First-principles data

With DFT-PBEsol, we obtain for Bi₄O₄TeSe in Cmmm an energy of mixing from Bi2O2Se and Bi2O2Te in the I4/mmm structure of 8.528 meV/atom.